When polar orthorhombic (Pca21) ZrO2 with Ba on 3.12% of the cation sites and compensating vacancies on 1.56% of the O sites ((001) film at -3% biaxial strain, one quasi-random Zr31BaO63 cell, uniform polarization reversal with the polar and spacer layers swapping roles) is calculated with PBEsol (remark: the same calculation in r2SCAN+rVV10 missed its lab check; real films switch at far lower fields), the intrinsic coercive field from the path's steepest slope (forward) is 10.7 MV/cm and the intrinsic coercive field from the path's steepest slope (backward) is 7.7 MV/cm.
When the reaction BuPO3H2 → O2P(OH)Bu* + H* (by O-H scission, opening one of the surface's Si-Si bonds; BuPO3H2 = butylphosphonic acid) on Si(100)-(2×1), with one H on each dimer atom (1.18 nm² cell) is calculated with ωB97M-V//r2SCAN+rVV10 (remark: not checked against measurements), the reaction energy (from the separated reactants to the adsorbed products) is -1.30 eV.